Q: What does r²SCAN molecular dynamics give for the recoil ejection of F from the surface of clean Si(100)-p(2×2) buckled-dimer surface after addition of 3.4 F atoms per nm² (kick along the outward normal to the F atom, which has 1 F-Si bond to the surface and is outermost, 1.18 nm² cell at 0 K, one trajectory after a recoil of 6.846 eV)?
A: The surface-normal KE of F (t = 6.76 fs) is 5.20 eV, the surface-normal KE of F (t = 14.9 fs) is 3.29 eV, the surface-normal KE of F (t = 25.24 fs) is 1.94 eV, the surface-normal KE of F (t = 36.06 fs) is 1.30 eV and the surface-normal KE of F (t = 51.62 fs) is 0.94 eV.